DFT results

compound  space group  method  formation energy [eV per atom]
hexagonal Mn3VNb2  P63/mmc, #194  r2SCAN meta-GGA  -0.09